| Crystal | System | Theory | Remark | Atoms-in-molecules (AIM) charge on krypton [e] | Δr_max of the host atoms [Å] | Host strain energy [eV] |
|---|---|---|---|---|---|---|
| glassy AlN | one Kr atom, at one cell's bottleneck, centred 0.98 Å from the nearest atom of the undisturbed glass, closest contact Kr to Al 2.46 Å, at the transition state | r²SCAN+rVV10 | a learned potential made the glass; bonds of the glass change; a lower path may be missing | -0.16 | 2.03 | 6.39 |
| sp²-bonded amorphous BN | one Kr atom, at one cell's lowest site, centred 2.76 Å from the nearest atom of the undisturbed glass, closest contact Kr to N 3.01 Å, at rest | r²SCAN+rVV10 | the glass is a bond-switching model | 0.00 | 0.25 | 0.12 |
| hydrogen-free silicon oxycarbide glass with 9 atomic percent carbon (simulated as Si42C10O64) | one Kr atom, at one cell's lowest site, centred 3.46 Å from the nearest atom of the undisturbed glass, closest contacts Kr to O 3.47 Å and Kr to O 3.49 Å, at rest | r²SCAN+rVV10 | the glass is a bond-switching model | 0.01 | 0.02 | 0.00 |
| amorphous HfO2 | one Kr atom, at one cell's bottleneck, in a ring of 4 Hf and 4 O atoms, centred 1.99 Å from the nearest atom of the undisturbed glass, closest contact Kr to O 2.47 Å, at the transition state | r²SCAN+rVV10 | a learned potential made the glass; bonds of the glass change; a lower path may be missing | 0.06 | 0.49 | 1.97 |
| amorphous SiO2 with one OH group to six Si (modelled as Si36O75H6) | one Kr atom, at one cell's lowest site, centred 3.48 Å from the nearest atom of the undisturbed glass, closest contact Kr to O 3.50 Å, at rest | r²SCAN+rVV10 | the glass is a bond-switching model | 0.01 | 0.04 | 0.00 |
| amorphous Si40O40N18C10H14 cell representing SiOCN with 11 at.% H | one Kr atom, at one cell's lowest site, centred 2.99 Å from the nearest atom of the undisturbed glass, closest contact Kr to H 3.00 Å, at rest | r²SCAN+rVV10 | the glass is a bond-switching model | 0.01 | 0.97 | -0.01 |
| densified amorphous SiO2 | one Kr atom, at one cell's lowest site, centred 2.97 Å from the nearest atom of the undisturbed glass, closest contact Kr to O 3.09 Å, at rest | r²SCAN+rVV10 | the glass is a bond-switching model | 0.02 | 0.13 | 0.02 |
| fluorosilicate glass (SiOF) with 7% F (modelled as Si36F8O68) | one Kr atom, at one cell's bottleneck, in a ring of 7 Si and 7 O atoms, centred 2.02 Å from the nearest atom of the undisturbed glass, closest contact Kr to O 2.79 Å, at the transition state | r²SCAN+rVV10 | the glass is a bond-switching model | 0.02 | 0.79 | 0.61 |
| glassy Al2O3 | one Kr atom, at one cell's lowest site, centred 2.25 Å from the nearest atom of the undisturbed glass, closest contact Kr to O 2.58 Å, at rest | r²SCAN+rVV10 | a learned potential made the glass | -0.01 | 0.36 | 0.65 |
| hydrogenated amorphous silicon carbonitride (SiCN:H) with 39% H (modelled as Si36N22C28H54) | one Kr atom, at one cell's bottleneck, centred 1.34 Å from the nearest atom of the undisturbed glass, closest contact Kr to H 2.40 Å, at the transition state | r²SCAN+rVV10 | the glass is a bond-switching model | 0.00 | 2.40 | 1.30 |
| organosilicate glass (SiCOH) with one methyl group to three Si (modelled as Si30C10O55H30) | one Kr atom, at one cell's bottleneck, in a ring of 11 Si and 11 O atoms, centred 1.21 Å from the nearest atom of the undisturbed glass, closest contact Kr to H 2.64 Å, at the transition state | r²SCAN+rVV10 | the glass is a bond-switching model | 0.01 | 1.69 | 0.60 |
| glassy Si4O5N2 | one Kr atom, at one cell's bottleneck, in a ring of 8 Si, 3 N and 5 O atoms, centred 1.86 Å from the nearest atom of the undisturbed glass, closest contact Kr to O 2.57 Å, at the transition state | r²SCAN+rVV10 | a learned potential made the glass | 0.01 | 0.90 | 0.99 |
| porous OSG (SiCOH) with CH3/Si = 2/3 (Si27C18O45H54 cell) | one Kr atom, at one cell's lowest site, centred 3.05 Å from the nearest atom of the undisturbed glass, closest contact Kr to H 3.11 Å, at rest | r²SCAN+rVV10 | the glass is a bond-switching model | 0.00 | 0.16 | 0.00 |
| hydrogenated amorphous carbon (a-C:H) with 36% H (modelled as C96H54) | one Kr atom, at one cell's lowest site, centred 2.34 Å from the nearest atom of the undisturbed glass, closest contact Kr to H 2.44 Å, at rest | r²SCAN+rVV10 | the glass is a bond-switching model | 0.01 | 0.28 | 0.16 |
| amorphous Si2N2O | one Kr atom, at one cell's bottleneck, in a ring of 5 Si, 4 N and 1 O atoms, centred 2.04 Å from the nearest atom of the undisturbed glass, closest contact Kr to Si 2.46 Å, at the transition state | r²SCAN+rVV10 | a learned potential made the glass | -0.05 | 0.56 | 1.88 |